Simulation summary

At the r2SCAN level, a self-localized hole in ordered Hf0.25Ti0.75O2 (P-1, No. 2) shows a polaron stabilization energy of 0.13 eV, a level position above the VBM of 0.89 eV and a structural distortion energy ΔE_dist of 0.76 eV. At the r²SCAN with HSE06 band edges level, a Mg-site vacancy (V_{Mg}) in SrMgP3O2N5 (P21/c, No. 14) (at the allowed chemical potentials that minimize its formation energy) (remark: further charges may be stable) shows an E_f(q = +2, E_F = E_VBM) of 5.83 eV, an E_f(q = -1, E_F = E_VBM) of 5.49 eV and an E_f(q = -2, E_F = E_VBM) of 7.04 eV. According to r2SCAN, an isolated Co solute atom in Ti3SiN (Cmcm, No. 63) (remark: it replaces Si) has an enthalpy of dissolution per solute atom at saturation of 0.64 eV, a change in volume on solute incorporation of -0.2 Å³ per solute atom and an impurity moment μ_imp of 1.4 μ_B. At the r²SCAN+rVV10 with HSE06 band edges level, a vanadium dopant on an In site in Sr3In2P4 (Pnnm, No. 58) shows an unpaired electron count at charge +2 of 0.00, an unpaired electron count at charge +1 of 1, an unpaired electron count at charge 0 of 2 and an unpaired electron count at charge -1 of 3. At the r2SCAN level, the (10-14) facet of O3-NaTiS2 (S-terminated, with NaTi beneath) shows a work function φ of 3.8 eV. At the r2SCAN level, the (0001) surface of Sc4RuCu2Ga (R-3m) (ending in Sc over Ru) shows a work function φ of 2.9 eV. At the r2SCAN level, the (10-12) facet of CaZn2As2 (P-3m1, No. 164) (As-terminated, with Zn beneath, from the bulk band edges) shows an E_vac − E_CBM of 3.6 eV. According to r²SCAN+U, a neutral O-site vacancy (V_{O}) in MnBO3 (C2/c, No. 15) (Wyckoff site 8f, x = 0.15, y = 0.09, z = 0.27, O-rich chemical potential) has a defect formation energy of 3.2 eV. At the r²SCAN with HSE06 band edges level, a Se dopant on a Sb site (Se_{Sb}) in half-Heusler TbPtSb (at the allowed chemical potentials that minimize its formation energy) (remark: further charges may be stable) shows an E_f(q = +1, E_F = E_VBM) of 1.19 eV and an E_f(q = 0, E_F = E_VBM) of 2.00 eV. At the HSE06 level, a Si dopant on a Ga site (Si_{Ga}) in Ba2GaGeN (P21/m, No. 11) shows a (1+/0) CTL above the VBM of 0.38 eV and a (1+/0) CTL below the CBM of 0.00 eV. At the r²SCAN with HSE06 band edges level, V on Al's site in BaAl(BO3)F2 (P-62c) shows an unpaired electron count at charge +2 of 0.00, an unpaired electron count at charge +1 of 1, an unpaired electron count at charge 0 of 2, an unpaired electron count at charge -1 of 3 and an unpaired electron count at charge -2 of 4. At the r²SCAN with HSE06 band edges level, a C-on-B antisite (C_{B}) in B2CS (I-42d, No. 122) (at the allowed chemical potentials that minimize its formation energy) (remark: further charges may be stable) shows a defect formation enthalpy with the Fermi energy at midgap of 2.93 eV.